compound & space group & case & functional & remark & result \\
\hline
CoFePtTa & Pmmm & - & r2SCAN+SOC & - & Co orbital moment for magnetization along the b axis 0.002 μ_B; Fe orbital magnetic moment (spin quantization axis along a) 0.049 μ_B; Co orbital magnetic moment (spin quantization axis along a) 0.018 μ_B \\
PdPuRbTe3 & P2_1/m & - & r2SCAN+rVV10 & - & electric field gradient asymmetry η at the rubidium nucleus 0.38 \\
Ni3PdPt3 & R-3 & - & DFT (r2SCAN) & - & electric field gradient asymmetry η at the nickel nucleus 0.38 \\
In2IrLaTe & P4/mmm & - & r2SCAN+rVV10 & - & modulus of the iridium nuclear quadrupole coupling e²Qq/h 1545 MHz; highest-frequency Ir NQR line 772 MHz \\
melt-quenched amorphous Al3NO3 & - & Cu_i & hybrid DFT (HSE06) & this method failed its lab check in oxides; a learned potential made the glass & standard deviation of the thermodynamic transition level ε(+2/+1) with respect to the VBM, over sites 0.46 eV; standard deviation of the thermodynamic transition level ε(+1/0) with respect to the VBM, over sites 0.68 eV; standard deviation of the thermodynamic transition level ε(0/-1) with respect to the VBM, over sites 0.50 eV; standard deviation of the thermodynamic transition level ε(+1/-1) with respect to the VBM, over sites 0.52 eV \\
CoS3Sb & Pnma & H_i & DD-RSH-CAM & - & trap level Et − Ev (+1/0) 0.19 eV; trap depth Ec − Et (+1/0) 0.91 eV \\
IrAuB & Fddd & - & DFT (r2SCAN) & - & modulus of the gold nuclear quadrupole coupling e²Qq/h 267 MHz; highest-frequency Au NQR line 141 MHz \\
CoMoTaTi & F-43m & - & DFT (r2SCAN) & - & bandwidth of spin-wave excitations 296 meV; spin-wave velocity along the fastest direction 68 km/s \\
Sm2MgGe2 & P4/mbm & - & DFT (r2SCAN) & - & E_hull 0.0 meV atom⁻¹ \\
Au2MgPd5 & I4/mmm & - & DFT (r2SCAN) & - & modulus of the gold nuclear quadrupole coupling e²Qq/h 174 MHz; highest-frequency Au NQR line 88.3 MHz \\
O4SnTi & I4_1md & temperature: 300 K & DFT (r2SCAN) & - & frequency below which phonons contribute 50% of κL in 100 nm grains 106 cm-1; frequency below which phonons contribute 90% of κL in 100 nm grains 296 cm-1 \\
Co2NiPd8 & C2/m & - & DFT (r2SCAN) & - & mean Bader atomic volume of cobalt 10.9 Å3; mean Bader atomic volume of nickel 11.2 Å3; mean Bader atomic volume of palladium 15.2 Å3 \\
Ca5Cl12Mn & C2/m & - & r2SCAN+SOC & - & Mn orbital magnetic moment (spin quantization axis along a) 0.004 μ_B; Mn orbital moment for magnetization along the b axis 0.004 μ_B \\
Np4S10U & I4/m & - & DFT (r2SCAN) & - & calculated band gap with SOC 0.28 eV \\
Ba2Cu2Mg & R-3m & - & r2SCAN+rVV10 & - & volume per atom 33.7 Å³/atom \\
GaNi14Sn & P4/mmm & - & r2SCAN+SOC & - & Sn orbital moment for magnetization along the c axis 0.002 μ_B; Sn orbital magnetic moment (spin quantization axis along a) 0.001 μ_B \\